According to transition-state theory on optB88-vdW//r2SCAN+rVV10, HfCl4 adsorbed on a full inhibitor layer of benzoic acid (bound by PhCOOH + OH* → C7H5O2* + H2O; 5.0 per nm²), less one molecule per cell, on amorphous HfO2 with 6.7 OH per nm² (1.19 nm² cell) (remark: not checked against measurements; one patch of a glass that a learned potential made; with estimated vibrations) has a Arrhenius activation energy of molecular desorption (250 °C) of 0.56 eV, a log10 of the rate constant of molecular desorption in s⁻¹ (150 °C) of 9.7, a log10 of the rate constant of molecular desorption in s⁻¹ (250 °C) of 11.0 and a log10 of the rate constant of molecular desorption in s⁻¹ (350 °C) of 11.9.
At the transition-state theory on optB88-vdW//r2SCAN+rVV10 level, bis(ethylcyclopentadienyl)ruthenium adsorbed on a full inhibitor layer of phenylphosphonic acid (bound by PhPO3H2 + OH* → PC6H6O3* + H2O; 3.4 per nm²) on OH-terminated amorphous SiO2 (4.1 OH nm⁻²) (1.45 nm² cell) (remark: not checked against measurements; one patch of a glass that a learned potential made; the slab has a lower form; with estimated vibrations) shows a Arrhenius activation energy of molecular desorption (250 °C) of 0.76 eV, a log10 of the rate constant of molecular desorption in s⁻¹ (150 °C) of 9.1, a log10 of the rate constant of molecular desorption in s⁻¹ (250 °C) of 10.9 and a log10 of the rate constant of molecular desorption in s⁻¹ (350 °C) of 12.1.